Ag7Cu2 (C2/m), (100) surface, 4.3 Å film; DFT (LDA); work function 4.88 eV
HfTa2Co4Ge2Si2 (Immm); DFT (r2SCAN); formation energy -0.53 eV per atom
GdVO4, film with its surfaces parallel to the (100) planes, approximately 7 Å thick, with S on the outermost O sites; DFT-PBEsol; largest spin moment on one atom 6.853 μB
InSiTe3 (P-31m), sheet, 2 layers; rev-vdW-DF2; ionization energy 5.31 eV
WZnAl2 (I-4m2), (100) surface, 5.5 Å film; DFT (r2SCAN); density of states within about 0.2 eV of the Fermi level 0.752 states/eV per atom
Zr4NbC2N3 (R3m), Sn_Zr defect (site 2 of 4), 25% Sn substitution; DFT (r2SCAN); lattice constant a 3.287 Å; lattice constant c 44.63 Å; mean distance from the doped site to its 6 nearest neighbours 2.812 Å; change in volume per atom 14.22 %
Pt7Pd2 (0001) (P-31m), 6.8 Å thin film; DFT-PBEsol; surface energy 1.82 J/m²
NbVRu2 (P4/mmm), (110) surface, 6.2 Å film; MS-B86bl (remark: doubtful: it includes the strain energy of another functional's geometry); surface energy 2.80 J/m²
CaZnO2 (P3121); r²SCAN+D3(BJ); formation energy -2.37 eV per atom
Ti2VC (P63/mmc); vdW-DF3-opt2; density of states within about 0.2 eV of the Fermi level 1.114 states/eV per atom
NiSnSb (R-3m), (0001) surface, 21.1 Å film; PBEsol+DMFT; largest lasting moment of a d shell in the paramagnet 0.085 μB; largest instantaneous moment of a d shell 0.971 μB; mass enhancement of the quasiparticles 1.156
Fe2Co2Al7 (010) (C2/m), 11.1 Å thin film; PET-OMat-S (machine-learned potential); surface energy 1.96 J/m²